tetragonal TiNb4Ge3 [I4/mcm], (101) facet, 11.2 Å film / PBEsol / work function 4.13 eV
tetragonal HfZr3Pd2 [P4mm], (110) facet, 9.3 Å film / MS-PBEl / work function 3.63 eV
tetragonal FePd2Cu [I4/mmm], (100) facet, 3.9 Å film / PBEsol / work function 4.94 eV
tetragonal Zr4CN3 [P4/mmm], (110) facet, 4.6 Å film / MVS / work function 2.18 eV
CaAu2GaAl, thin (100)-oriented layer, about 8 Å thick, with In for the outermost Al / MS-B86bl / work function 3.86 eV
CaScTaIr2, thin (100)-oriented layer, about 9 Å thick, with Cu for the outermost Ir / HSE06 (remark: doubtful) / work function 3.10 eV
orthorhombic NbWB [Cmcm], (001) facet, 7.9 Å film / r2SCAN / work function 3.84 eV
SrMgAg, thin (100)-oriented layer, about 8 Å thick (on the ordered crystal's own axes) / LDA / work function 3.57 eV